First-principles data

According to RPBE + a Boltzmann size-effect model, GaRhLi2 [F-43m, No. 216] (single-crystalline, specularity parameter p = 0, average over crystal orientations) (remark: not checked against measurements; its bulk resistivity comes from a calculation that missed its lab check) has a thin-film resistivity at 295 K and 5 nm thickness of 17.9 μΩ-cm, a thin-film resistivity at 295 K and 10 nm thickness of 13.4 μΩ-cm, a thin-film resistivity at 295 K and 20 nm thickness of 11.0 μΩ-cm and a thin-film resistivity at 295 K and 50 nm thickness of 9.51 μΩ-cm. At the HSE06 (relaxed in HSE06) level, chlorine interstitial defect in amorphous In-Ga-Zn oxide of metal composition In:Ga:Zn = 3:1:1 (site where the -1 charge state is a chloride anion, Cl coordinated to one Zn at 2.36 Å and two In at 2.60 and 2.62 Å, EF at the conduction band edge, with respect to 1/2 Cl2) (remark: a learned potential made the glass; not checked against measurements; one site in one model; includes a lasting rearrangement of the glass) shows a defect formation energy E^f[X^q] for q = -1 of -0.89 eV. At the ωB97M-V//r²SCAN+rVV10 level, HBr adsorbed on amorphous Al2O3 with 7.2 F per nm² (coverage 0.90 × 10¹⁴ cm⁻², molecular state) (remark: not checked against measurements; one small patch, and a learned potential made the glass; the surface is metastable, as it has a lower form; a bond of the surface opens) shows an electronic adsorption energy ΔE_ads, exothermic negative of -0.56 eV. At the RPBE//r²SCAN+rVV10 level, the reaction Ru(acac)2(CO)2 → Ru(acac)(CO)2* + acac* (with further changes of bonds; Ru(acac)2(CO)2 = bis(acetylacetonato)dicarbonylruthenium) on clean C54-TiSi2(001) (supercell area of 1.57 nm²) (remark: r2SCAN+rVV10 missed its lab check on barriers; a higher saddle may lie on the way; crowded by its periodic images; its electronic state is in doubt; other bonds change too; the slab has a lower form) shows a transition-state energy relative to the separated reactants of -0.45 eV. According to r2SCAN meta-GGA, an O atom (neighbours Ga at 1.84 Å (which has 4 O), Ga at 1.90 Å (4 O), In at 2.13 Å (5 O); 3.38 Å from the defect) at an O vacancy holding one H (charge -1; as H on metal; the missing O was bonded to 3 In and 1 Ga; nearest metals Ga at 2.3 Å, In at 2.3 Å, In at 2.4 Å, In at 2.5 Å and Zn at 3.1 Å) in a-In–Ga–Zn–O with cation ratio In:Ga:Zn = 1:2:1 (remark: not checked against measurements; a learned potential made the glass; it may ionize in a larger cell; metals trap two of the electrons, and in HSE06 such forms are almost never as stable as charge +1; includes a lasting rearrangement of the glass; without the cell's charged background, about 0.2 eV higher per unit of positive charge; with the core hole its sign may differ) has an O 1s binding energy shift in the initial-state approximation, relative to the O mean in the pristine film of 0.02 eV and an O 1s binding energy shift without final-state effects, relative to the same atom in the absence of the defect of -0.66 eV. At the r²SCAN+rVV10 level, the 16-formula-unit anatase TiO2 cell containing 1 substitutional Mg_Ti and 2 interstitial H_i (lowest in energy of the arrangements tried, cell shape and volume relaxed, space group P1) (remark: not checked against measurements) shows an effective CN of Mg atoms of 5.9, a largest Mg displacement magnitude u_max from ideal positions of 0.02 Å, a largest O displacement magnitude u_max from ideal positions of 0.50 Å, an average H–ligand bond length of 0.977 Å, a minimum bond length around H of 0.976 Å and an effective CN of H atoms of 1. At the RPBE level, niobium segregated at the Mo(110)∥N-terminated wz-AlN(000-1) coincidence interface (area per solute 0.84 nm², supercell with 6:5 surface cells, rotation angle 19.5°, in-plane strains in AlN of 1.4% and -0.6%) (remark: the same calculation in r2SCAN missed its lab check; an idealized interface, with no sites tried inside the AlN; includes a transfer of charge that parted faces wouldn't have) shows a solute-induced change in the work of separation per solute atom in the Rice-Wang model, solute on the AlN side after fracture (negative = embrittling) of -3.37 eV. At the r2SCAN meta-GGA level, platinum in an interstitial position (Pt_i) in beta-silicon nitride [P6_3/m, No. 176] (total magnetic moment 0 μB for q = 0 and 1 μB for q = -1) (remark: one charge is never the lowest (negative U); such energies were too low in their lab check) shows an Eem^vert (e⁻ capture, initial q = 0) of 0.56 eV, a vertical photoionization energy for electron emission from charge state -1 of 2.63 eV, a vertical emission energy for recombination of a valence band hole with the defect in charge state -1 of 2.36 eV and a vertical photoionization energy for hole emission from charge state 0 of 4.43 eV. At the r²SCAN+rVV10 level, the etch step NF3(g) → 2 F (each on 1 Hf) + NF (on 1 O) (NF3 breaking its N-F bond) on amorphous HfO2 at zero adsorbate coverage (cell area 1.19 nm²) (remark: one patch of a glass that a learned potential made) shows a ZPE(TS) − ZPE(adsorbed state) of -0.04 eV, a ΔZPE of the transition state relative to the separated reactants of 0.00 eV, a zero-point correction to the adsorption energy before reaction of 0.04 eV and a ZPVE correction to ΔE_rxn (product relative to separated reactants) of 0.01 eV. According to transition-state theory on r²SCAN+rVV10, the reaction Ru(EtCp)2 → C14H17Ru* + H* (by C-H scission, on the surface's metal atoms; Ru(EtCp)2 = bis(ethylcyclopentadienyl)ruthenium) at a full inhibitor layer of N,N-dimethylaniline (bound by PhNMe2 → C8H10N* + ½ H2; 2.2 per nm²) on bare TiN(100) (1.78 nm² cell, gas at 10 Pa) (remark: not checked against measurements; a higher saddle may lie on the way; with estimated vibrations) has a log10(k_rev/s⁻¹) at 250 °C of 5.2 and a log10 of the reactive sticking probability at 250 °C of -26.0. According to rev-vdW-DF2//r²SCAN+rVV10, the reaction PH2* → PH* + H* (decomposition of an adsorbed fragment; the group's H moves to a surface Ge atom that is three or more bonds from its site, and its P atom bonds to a surface Sn atom that is bonded to its site) at the two atoms of one dimer (Ge-PH2 and Sn-H) on otherwise clean germanium (001)-(2×1) surface (surface supercell of 2.56 nm²) (remark: not checked against measurements) has an energy of the products relative to the reactants of 0.09 eV. At the optB88-vdW//rev-vdW-DF2 level, CF2 adsorbed on W(110) (remark: the same calculation in rev-vdW-DF2 missed its lab check; some starts fell apart, so it may be short-lived) shows a ΔE_form with HF, CH4 and H2 gases as the energy reference of 2.08 eV. According to RPBE//r²SCAN+rVV10, the reaction H(g) + H* → H2(g) (abstraction by a radical) at a surface Si atom on H-covered Si(001)-2×1, strained by −1.5% in its plane (2.29 nm² cell) (remark: not checked against measurements) has a ΔE_rxn from the separated reactants to the separated products of -1.21 eV, an energy of reaction from isolated reactants to adsorbed products, before any product desorbs of -1.21 eV and an E_des of the gaseous product of 0.00 eV. According to transition-state theory on r²SCAN+rVV10, the reaction Ru(dmbd)(CO)3 → Ru(CO)3* + dmbd* (Ru(dmbd)(CO)3 = tricarbonyl(2,3-dimethylbutadiene)ruthenium) at a full inhibitor layer of butylphosphonic acid (bound by BuPO3H2 → PC4H10O3* + ½ H2; 5.4 per nm²), less one molecule per cell, on bare Cu(111) (1.48 nm² cell, gas at 10 Pa) (remark: not checked against measurements; a surface atom is drawn up, over an unknown barrier; from a constrained structure, not a true saddle; the inhibitors move aside, over an unknown barrier; the reference layer relaxed to a lower form; with estimated vibrations) has a lg(A/s⁻¹) for the forward reaction of the adsorbed reactant, T = 250 °C of 11.1 and a base-10 logarithm of the unimolecular rate constant from the adsorbed state in s⁻¹ at 250 °C of -27.8. At the HSE06 hybrid DFT level, a Si dangling bond (backed by two N and one O) with added F near the interface of Si4O5N2 on Si(001) (a-Si4O5N2 side of interface 1, d = 4.1 Å) (remark: one site in one model; shallow levels aren't counted; a lower structure may be missing) shows a stable charge state throughout the Si band gap of 0.00 e. According to r²SCAN+rVV10, an inhibitor layer of butylamine (bound by BuNH2 → C4H10N* + ½ H2) on bare (110) face of molybdenum (supercell area of 1.54 nm²) (remark: this method missed its lab check on layers' densities and losses) has a mean reaction energy of the molecules added between 3.9 and 4.6 per nm² of -1.55 eV, a mean reaction energy of the molecules added between 4.6 and 5.2 per nm² of -1.02 eV, a mean reaction energy of the molecules added between 5.2 and 5.9 per nm² of -1.31 eV and a mean reaction energy of the molecules added between 5.9 and 6.5 per nm² of 0.03 eV. At the r2SCAN meta-GGA level, an O atom (neighbours Ga at 1.85 Å (which has 5 O), Zn at 2.07 Å (5 O), In at 2.12 Å (6 O); H at 2.16 Å; 2.16 Å from the defect) at interstitial H (charge 0; as H on metal; nearest metals Zn at 1.8 Å, Ga at 2.2 Å, Zn at 2.4 Å, Zn at 2.6 Å and Ga at 2.7 Å) in a-InGaZnO4 obtained at a quenching rate of 3 K ps⁻¹ (remark: a learned potential made the glass; this form is never the stable one in HSE06) shows an isotropic ¹⁷O hyperfine constant a_iso of -36.8 MHz, a smallest-magnitude ¹⁷O A-tensor principal component of -9.9 MHz, an intermediate-magnitude principal component of the oxygen-17 hyperfine interaction of -10.6 MHz and a principal ¹⁷O hyperfine coupling constant of largest magnitude of -89.8 MHz. According to PBE0-D3(BJ)/SMD//B3LYP-D4, the aqueous cleavage of the Si-O bond of Si(OH)2-O in the ring Si(OH)2O(Si(OH)2O)3 (a cluster model of SiO2) by OH⁻ (3 further explicit waters, etchant at 1 mol/L, associative path) (remark: this method missed its lab check) has a free energy of activation ΔG_act (25 °C, max. rise from reactants or any prior minimum) of 60.1 kJ mol⁻¹ and a log10 of the Eyring rate constant per bond (s⁻¹) at 25 °C and 1 M etchant of 2.3. According to r²SCAN+rVV10, SiMe3(OH) adsorbed on amorphous SiO2 with 4.1 OH per nm² (coverage 0.69 per nm², intact) (remark: one small patch, and a learned potential made the glass; the surface is metastable, as it has a lower form) has a shortest hydrogen bond donated by surface O-H groups, H···O distance of 1.60 Å, a largest change in silicon-oxygen bond length on adsorption of 0.026 Å, a largest change in oxygen-hydrogen bond length on adsorption of 0.013 Å and a largest change in silicon-carbon bond length on adsorption of -0.010 Å. At the r²SCAN+rVV10 level, Lu-doped tetragonal (P42/nmc) HfO2 with Lu on 6.25% of cation sites and compensating vacancies on 1.56% of O sites (zero external stress, random alloy modelled by one Hf30Lu2O63 SQS) (remark: not checked against measurements) shows a bulk modulus (Voigt–Reuss–Hill average) of 205 GPa and a polycrystalline shear modulus in the Hill approximation of 67 GPa. According to r2SCAN meta-GGA, an O atom (neighbours In at 2.06 Å (which has 6 O), In at 2.07 Å (4 O), In at 2.25 Å (6 O); 2.73 Å from the defect) at an O vacancy (charge +1; the missing O was bonded to 1 In and 3 Zn; nearest metals In at 1.9 Å, Zn at 2.2 Å, Zn at 2.5 Å, Zn at 2.5 Å and In at 3.3 Å) in amorphous indium zinc oxide with an atomic In:Zn ratio of 1:3 (remark: a learned potential made the glass; it may ionize in a larger cell; this form is never the stable one in HSE06) has a Ns↑ − Ns↓ in the atom's PAW sphere of 0.007 electrons and an atomic p spin population (PAW sphere) of 0.041 electrons. At the r2SCAN meta-GGA level, borosilicate glass with four B for every 15 Si, containing one interstitial Cu atom (defect charge 0, ensemble average over cells) (remark: not checked against measurements; the glass is a bond-switching model) shows a diffusion barrier for 10 Å of travel starting at the global-minimum site of 0.45 eV. According to RPBE, Cl at the coincidence boundary between Cu (111) and Ru (0001) (0.72 nm² of interface per solute atom, supercell with 13:12 surface cells, rotation angle 16.1°, in-plane strains in Ru of -2.7% and -2.7%) (remark: the same calculation in r2SCAN missed its lab check; an idealized interface, with no sites tried inside the Ru; the conductor would break within itself first) has a change in Griffith work of interfacial separation per solute atom (Rice-Wang, negative if embrittling), solute on the copper fracture surface of -3.02 eV. At the HSE06 hybrid DFT level, a Ge vacancy near the interface of SiO2 on Si0.75Ge0.25(001) strained to Si (0.5 Å into the Si0.75Ge0.25 from interface 1, at a site bonded to 1 Ge + 3 Si) (remark: one site in one model; includes a wider rearrangement of the stack; a lower state of another sort isn't counted; this method missed its lab check) shows an effective electron correlation energy, U_eff, of the defect in charge state -1 of -0.08 eV. According to rev-vdW-DF2, HfNBr adsorbed on the Hf/N-terminated HfN(100) surface has a minimum bond length from adsorbed-species hafnium to surface nitrogen of 2.09 Å, a minimum Hf-Hf bond length between adsorbate and surface of 2.98 Å, a minimum bond length from adsorbed-species bromine to surface hafnium of 2.84 Å, a minimum bond length from adsorbed-species nitrogen to surface hafnium of 1.96 Å, a hafnium–bromine bond length in the adsorbate of 2.74 Å and a hafnium–nitrogen bond length in the adsorbate of 1.91 Å. At the r²SCAN+rVV10 level, (2,4-dimethylpentadienyl)(ethylcyclopentadienyl)ruthenium adsorbed on a full inhibitor layer of 3-hexyne (bound by hexyne → C6H9* + ½ H2; 3.2 per nm²), less one molecule per cell, on bare Ru(0001) (1.57 nm² cell) shows a minimum molecule–inhibitor H–H distance of 2.08 Å, a Ru height of the precursor above the pristine layer's top heavy atom of 3.2 Å and an adsorbate net charge from Bader analysis of 0.00 e. According to ωB97M-V/SMD//B3LYP-D4, the second transition state in the aqueous cleavage of the Ge-O bond of Ge(GeH3)3-OH (a cluster model of germanium) by H2O2 (keeping its O-O bond) (3 further explicit waters, etchant at 1 mol/L, associative path; at this point: Ge-O breaks and 2 H transfers) has a Wiberg bond order between the central Ge and the leaving O of 0.44, an IAO charge on the central Ge atom of 0.45 e and an IAO charge on the leaving O of -0.89 e. At the CCSD(T)//ωB97X-D3(BJ) level, the electron-induced heterolysis CuCl(NH2) → CuCl⁺ + NH2⁻ in the gas phase (remark: not checked against measurements) shows a thermodynamic threshold energy at 0 K of 11.72 eV. At the LAK on r²SCAN geometries level, a Ga atom (neighbours O at 1.78, 1.83, 1.86 and 1.90 Å; nearest metal Ga at 2.78 Å; 2.56 Å from the defect) at interstitial H (charge 0; as H on metal; nearest metals Zn at 1.7 Å, Zn at 2.0 Å, Ga at 2.6 Å, Ga at 3.3 Å and In at 3.3 Å) in a-In–Ga–Zn–O with cation ratio In:Ga:Zn = 1:1:2 (remark: a learned potential made the glass; the structure isn't a minimum in HSE06; the isotropic part lacks core polarization; this form is never the stable one in HSE06) shows an isotropic average Tr(A)/3 of the ⁶⁹Ga hyperfine tensor of -44.7 MHz, a ⁶⁹Ga principal HFCC (smallest in magnitude) of -43.4 MHz, a principal value of A(⁶⁹Ga) with the second-largest magnitude of -44.3 MHz and a largest-magnitude principal value of the ⁶⁹Ga hyperfine tensor of -46.4 MHz. At the rev-vdW-DF2 level, Mo adatom on free-standing monolayer phosphorene (remark: the same atoms are lower as another defect; not checked against measurements) shows a binding energy of the free neutral atom to the sheet (positive if bound) of 3.90 eV. According to B2GP-PLYP-D3(BJ)//ωB97X-D3(BJ), the gas-phase dissociative electron attachment e⁻ + SiMe3(CF3) → SiMe3 + CF3⁻ (remark: not checked against measurements) has a thermodynamic threshold energy at 0 K of 2.28 eV. According to PBE0-D3(BJ), the gas-phase reaction Nb(OtBu)5 + NH3 → Nb(NH2)(OtBu)4 + tBuOH (remark: not checked against measurements; the saddle lies below the separated products; the barrier from the reactants' complex may be much higher) has a one-step activation enthalpy at 298 K relative to the separated reactants of 13.5 kJ mol⁻¹ and an activation entropy at 298 K and 1 bar for a single step, relative to separated reactants of -174 J/(mol K).